We ran HISS on the complex formed by substitutional tin and interstitial silicon in Si (silicon) (total spin moment of 0 μB in the +2 charge state and 1 μB in the +1 charge state) (remark: one charge is never the lowest (negative U); other motions may carry the capture; the carrier changes its orbital on the way; such barriers missed their lab check, and real ones can be far lower) and found that its electron capture barrier from Marcus theory (initial charge state +2) is 0.06 eV. We ran DD-r²SCAN on a chlorine-on-carbon substitution in 4H-silicon carbide (hexagonal C site, spin moment 1 μB in charge state +2 and 0 μB in charge state +1) (remark: the spin is unsure; other motions may carry the capture; such barriers missed their lab check, and real ones can be far lower) and found that its electron capture barrier from Marcus theory (initial charge state +2) is 0.27 eV. When the complex formed by a germanium-on-silicon substitution and a nitrogen monovacancy in beta-silicon nitride (on N bonded to 3 Si at 1.74 Å on average, magnetization 0 μB per cell at charge -1 and 1 μB per cell at charge -2, not the lowest-energy form at charge -1) is calculated with HSE06 (remark: such barriers missed their lab check, and real ones can be far lower), the electron capture barrier from Marcus theory (initial charge state -1) is 0.00 eV. We ran r2SCAN on the complex formed by a magnesium-on-silicon substitution and hydrogen in an interstitial position in low quartz (silica) (total spin moment of 1 μB in the 0 charge state and 0 μB in the -1 charge state) (remark: such barriers missed their lab check, and real ones can be far lower) and found that its activation barrier for capture of a hole at charge -1, Marcus model is 0.06 eV. When ruthenium in an interstitial position in monoclinic hafnia (total magnetic moment 0 μB for q = 0 and 1 μB for q = -1, metastable configuration at q = 0) is calculated with r2SCAN (remark: a lower electronic state was found; one charge is never the lowest (negative U); the host also self-traps holes; from an extrapolated curve; such barriers missed their lab check, and real ones can be far lower), the activation barrier for capture of a hole at charge -1, Marcus model is 0.73 eV. When interstitial Mo in wurtzite GaN in P63mc (net spin 2 μB at charge +4 and 3 μB at charge +3, in a metastable form at charge +4) is calculated with DD-r²SCAN (remark: such barriers missed their lab check, and real ones can be far lower), the electron capture barrier from Marcus theory (initial charge state +4) is 1.72 eV, the classical hole capture barrier at charge +3 from the configuration coordinate diagram is 0.03 eV and the activation barrier for capture of a hole at charge +3, Marcus model is 0.04 eV.